[DFT (r2SCAN)] ScCu2As2 (P-3m1): imaginary part of the interband dielectric function at 0.5 eV = 20, imaginary part of the interband dielectric function at 0.75 eV = 11, imaginary part of the interband dielectric function at 1 eV = 6.4, imaginary part of the interband dielectric function at 1.25 eV = 6.6, imaginary part of the interband dielectric function at 1.5 eV = 8.0, imaginary part of the interband dielectric function at 2 eV = 10
[DFT (r2SCAN)] Sc3TiCo4 (P4/mmm): 3d-projected electron count per Sc site in the occupied bands = 2.0, DOS-weighted average of E − E_F over occupied Sc 3d states = -1.77 eV, 3d-projected electron count per Ti site in the occupied bands = 2.9, DOS-weighted average of E − E_F over occupied Ti 3d states = -2.10 eV, 3d-projected electron count per Co site in the occupied bands = 7.9, DOS-weighted average of E − E_F over occupied Co 3d states = -1.84 eV
[r²SCAN+rVV10] KAuS3 (C2/c): conduction-band effective mass = 0.99 mₑ
[DFT (r2SCAN)] La4Hf3O12 (P-1): calculated minimum direct energy gap = 4.31 eV, bandgap calculated with spin–orbit coupling (SOC) = 4.19 eV
[DFT (r2SCAN)] WPt12Zn3 (P4/mmm): unscreened Drude plasma frequency ħω_p = 3.68 eV, smallest eigenvalue of the unscreened plasma frequency tensor = 2.66 eV, LSPR quality factor −ε′/ε″ (λ = 633 nm) = 0.29, solar-weighted absorptance of an optically thick sample = 34 %, visible transmittance T_vis at a film thickness of 10 nm = 15 %, energy width ΔE of the hyperbolic window = 0.00 eV
[DFT (r2SCAN)] FeNi14Al (Amm2): Fe local moment = 2.97 μ_B, Al local moment = -0.06 μ_B
[DFT (r2SCAN)] SrPd3Ag9 (C2/m): density of states at the Fermi energy = 0.30 per eV per atom
[DFT (r2SCAN)] Ca11Ga7 (Fm-3m): ⟨V_Bader⟩(Ca) = 18.1 Å3, ⟨V_Bader⟩(Ga) = 45.1 Å3
[r²SCAN+U] TbCoO3 (Pnma): single-crystal elastic constant C44 = 101 GPa, single-crystal elastic constant C55 = 139 GPa, single-crystal elastic constant C66 = 130 GPa
[DFT (r2SCAN)] Rb2WF8 (Imm2): volume = 16.4 Å³ per atom
[DFT (r2SCAN)] SrRhZn3 (P4/nmm): wavelength of the dip in R(λ) = 400 nm, dip reflectance = 39 %
[DFT (r2SCAN)] Ba3AgZn (C2/m): plasma frequency = 1.63 eV, root-mean-square Fermi velocity = 2.26 ×10⁵ m/s, ρλ = 46.8 ×10⁻¹⁶ Ω m², minimum plasma frequency = 1.12 eV, maximum plasma frequency = 2.05 eV, product of bulk resistivity and mean free path (ρ_0λ) along the optimal axis = 32.5 ×10⁻¹⁶ Ω m²
[DFT (r2SCAN)] CaPd6Au5 (Immm): mean Bader effective charge Q_B of Ca = 1.36 e, mean Bader effective charge Q_B of Pd = -0.05 e, mean Bader effective charge Q_B of Au = -0.21 e
[DFT (r2SCAN)] Sc2Pd4GaSi (Amm2): single-crystal elastic constant C44 = 82.0 GPa, single-crystal elastic constant C55 = 49.2 GPa, single-crystal elastic constant C66 = 74.2 GPa
[DFT (r2SCAN)] Na2Zn2TeO6 (C2/m): Pugh's ratio B/G = 1.90, v_l = 5.48 km/s, transverse elastic wave velocity v_t = 3.05 km/s, average sound velocity = 3.40 km/s, Debye characteristic temperature = 442 K, amorphous limit of the lattice thermal conductivity = 1.2 W/mK
[DFT (r2SCAN)] La6PaO12 (R-3): DOS at E_F with SOC = 0.61 per eV per atom